Task: estimate the r²SCAN result for Sr<sub>5</sub>Pt<sub>2</sub>Ag (I4/mcm).
Answer: shear modulus 12.9 GPa, Young's modulus 34.0 GPa, Poisson ratio 0.32, density 6.01 g/cm³, hydrostatic bulk modulus 31.3 GPa and universal anisotropy index 0.31

Task: estimate the r²SCAN result for YAuAl (P-6m2).
Answer: field gradient Vzz (Al) 3.00 ×10²¹ V/m², field gradient's asymmetry (Al) 0.00, quadrupole coupling size (Al) 10.6 MHz and highest NQR line (Al) 3.19 MHz

Task: estimate the r²SCAN result for Sr2Sn3 (P4/mbm).
Answer: states at the Fermi level per eV per atom of its element (Sr 4d) 0.28, states at the Fermi level per eV per atom of its element (Sn 5s) 0.096 and states at the Fermi level per eV per atom of its element (Sn 5p) 0.48

Task: estimate the r²SCAN result for Li<sub>3</sub>Pd<sub>3</sub>Al<sub>2</sub> (R3m).
Answer: electrons per atom (filled shells, Pd 4d) 9.4, band centre from the Fermi level (filled shells, Pd 4d) -3.40 eV, electrons per atom (filled shells, Al 3p) 2.4 and band centre from the Fermi level (filled shells, Al 3p) -2.80 eV